First-principles data

At the TASK level, Re2SSeTe2 in P3m1 (on the lattice of W2SSeTe2) shows a DOS within ~0.2 eV of EF of 0.802 states/eV per atom.
According to TM, cubic perovskite NbO3Sr (+1.6% biaxial strain in the (111) plane) has a computed band gap of 0.00 eV.
At the PBEsol level, orthorhombic As2CrGa2 in Ibam (on the lattice of CrGa2Sb2) shows a DOS within ~0.2 eV of EF of 0.279 states/eV per atom, a spin polarization P close to the Fermi level of 35.20 % and a maximum site-projected spin moment of 2.030 Bohr magnetons.
According to rev-vdW-DF2, rhombohedral In2MgS4 in R-3m has a C33 of 48.15 GPa, a C44 of 10.67 GPa and a Poisson's ratio (Voigt–Reuss–Hill average) of 0.299.
According to BEEF-vdW, trigonal S3Se5Ti3V in P3m1 has a DOS within ~0.4 eV of EF of 0.481 states/eV per atom, a spin polarization P close to the Fermi level of -5.82 % and a maximum site-projected spin moment of 1.023 Bohr magnetons.
According to SCAN+rVV10, hexagonal B6NbSc2 in P6/mmm has a DOS within ~0.2 eV of EF of 0.175 states/eV per atom.
According to PBEsol, Rb3CrTe4 in I-43m (-1.5% biaxial strain in the (001) plane) has a net magnetic moment μ of 0.12 μB/atom.
According to M05-2X, monoclinic Mo3S4Se2 in Cm has a computed band gap of 3.62 eV.
According to r²SCAN, hexagonal AlNiTi in P63/mmc has a ΔEf of -0.52 eV/atom.
At the LDA level, tetragonal NiPd2Ta in I4/mmm shows a computed band gap of 0.00 eV.
At the PBEsol level, orthorhombic Mo6NbW5 in Immm shows a DOS within ~0.4 eV of EF of 0.504 states/eV per atom.
According to HLE16, Bi6O8S in R-3 has a computed band gap of 2.89 eV.
At the rVV10 level, triclinic C4H12P10S8 in P-1 (at 2 GPa) shows a lowest zone-center optical phonon frequency (negative if imaginary) of 50.65 cm-1.
At the LDA level, PdSi2 in Pnnm shows a DOS within ~0.2 eV of EF of 0.304 states/eV per atom.
According to GW (G₀W₀@r²SCAN), K2S3 in Cmc21 (+0.8% uniaxial strain along [100]) has a computed minimum direct energy gap of 3.279 eV.
At the PET-OMat-S (machine-learned potential) level, orthorhombic La3LuPt4Sn2 in Amm2 shows a bulk modulus B of 88 GPa.
According to PET-OMAD-S (machine-learned potential), trigonal AlAs2In in P3m1 (-3% biaxial strain in the (11-20) plane) has a volume per atom of 24.6 A^3/atom.
According to vdW-DF-cx, Sn4Zn2S3Se3 in C2/m (on the lattice of Pb4Zn2S3Se3) has a DOS within ~0.4 eV of EF of 0.094 states/eV per atom.
According to PBEsol, monoclinic BiIn2Sb in P21/m (+1.5% biaxial strain in the (100) plane, other dimensions held) (remark: doubtful) has a DOS within ~0.2 eV of EF of 0.346 states/eV per atom and a strain-induced change in total energy of 4.148 meV/atom.
At the PET-OMat-S (machine-learned potential) level, tetragonal Au7Cr in P4/mmm shows a volume per atom of 17.6 A^3/atom.
At the SCAN+rVV10 level, orthorhombic Al2NiSr in Cmcm (remark: doubtful: it includes the strain energy of another functional's geometry) shows a ΔEf of -0.46 eV/atom.
According to PBEsol, UMo6S8 in R-3 has a computed band gap of 0.00 eV.
According to HSE03, orthorhombic Ni2S in Cmcm has a DOS within ~0.2 eV of EF of 0.558 states/eV per atom.
According to r²SCAN, orthorhombic CoIr2Nb in Cmcm has a DOS within ~0.2 eV of EF of 0.517 states/eV per atom.
According to r²SCAN, monoclinic IrRb4S4 in C2/m (remark: not the ground state) has a ΔEf of -0.93 eV/atom.
At the r²SCAN level, Ta5Pt in C2/m shows a volume per atom of 17.5 A^3/atom.
According to r²SCAN, rhombohedral Hg2Mg3SeTe4 in R3m (-2% biaxial strain in the (0001) plane) has a mh* (harmonic average over directions) of 0.247 m_e, a strain-induced change in total energy of 6.347 meV/atom and a mean in-plane stress σ∥ (positive = tensile) of -1.554 GPa.
At the r²SCAN0 level, C2F6Se in P21/m (at 3 GPa) shows a computed minimum direct energy gap of 5.401 eV.
According to r²SCAN, orthorhombic Au3Ga in Immm has a ΔEf of -0.07 eV/atom.
At the r²SCAN level, monoclinic Ag2Ba3P4 in C2/m shows a ΔEf of -0.84 eV/atom.
According to DSH, SiSeS in Pccm has a computed band gap of 3.92 eV.
At the LDA level, monoclinic Mo3ReSe4Te4 in Pm (+1% uniaxial strain along [010]) shows a DOS within ~0.4 eV of EF of 0.309 states/eV per atom.